At the DFT (PBE) level, a (001)-oriented surface of CsRu₂S₂ in I4/mmm shows a work function of 1.69 eV.
At the DFT (r2SCAN) level, a (110)-oriented surface of Au₃Sc₂ in I4/mmm shows a work function of 4.02 eV.
In experiments on CrSi2 (C40, P6222), the work function is 3.9 eV. According to DFT (PBE), a (110)-oriented surface of chromium disilicide in I4/mmm (no spin) has a work function of 4.21 eV.
At the DFT (r2SCAN) level, a (101̄0)-oriented surface of BeN₂W in P6₃mc (another cut) shows a work function of 5.72 eV.
According to DFT (r2SCAN), a (001)-oriented surface of CsGe₂Rh₂ in I4/mmm has a work function of 1.04 eV.
At the r2SCAN+rVV10 level, a (110)-oriented surface of HgOsY₂ in Fm3̄m shows a work function of 3.65 eV.
At the r2SCAN+rVV10 level, the (112) surface of ThCr2Si2-type BaPd2As2 in I4/mmm shows a work function of 3.59 eV.
At the DFT (r2SCAN) level, a (001)-oriented surface of AcSiTc in P4/nmm shows a work function of 2.24 eV.
According to DFT (PBE), the (110) surface of OsSi in Pm-3m has a work function of 5.04 eV.
At the DFT (r2SCAN) level, the (101) surface of BaMgPt in Pnma shows a work function of 2.27 eV.
According to DFT (r2SCAN), a (0001)-oriented surface of BaCu₇Sc₂ in R3̄m has a work function of 1.82 eV.
According to r2SCAN+rVV10, a (110)-oriented surface of AsBa₂ in I4/mmm has a work function of 2.02 eV.
At the r2SCAN+rVV10 level, a (0001)-oriented surface of Au₆In₃Pb in P3̄m1 shows a work function of 3.82 eV.
According to r2SCAN+rVV10, a (100)-oriented surface of Al₄AuCsGa₂ in P4/mmm has a work function of 3.60 eV.
At the DFT (r2SCAN) level, a (101)-oriented surface of B19 IrW in Pmma shows a work function of 4.60 eV.
According to DFT (PBE), the (001) surface of CsNi4Ga2Se2 in P4/mmm (no spin) has a work function of 1.07 eV.
According to DFT (r2SCAN), a (001)-oriented surface of Ru₄Sc₄SrTi in P4/nmm has a work function of 2.45 eV.
At the DFT (PBE) level, a (331)-oriented surface of LaRh in Fm3̄m shows a work function of 2.68 eV.
At the DFT (r2SCAN) level, a (131)-oriented surface of Ge₂LaPd in Cmcm shows a work function of 3.85 eV.
At the DFT (r2SCAN) level, a (100)-oriented surface of BaNNi in Pbcm shows a work function of 2.45 eV.
Measurements on ReO3 (Pm-3m) find a work function of 6.75 eV (polycrystalline thin film). At the DFT (r2SCAN) level, a (110)-oriented surface of cubic rhenium trioxide in Pm3̄m shows a work function of 6.42 eV.
According to r2SCAN+rVV10, a (110)-oriented surface of La₂Sb₃Te in P4̄m2 has a work function of 3.80 eV.
According to DFT (r2SCAN), a (211)-oriented surface of Nb₃Sb₄Te₃ in Im3̄m has a work function of 4.72 eV.
According to DFT (r2SCAN), a (111)-oriented surface of uranium trisilicide in Pm3̄m has a work function of 3.84 eV.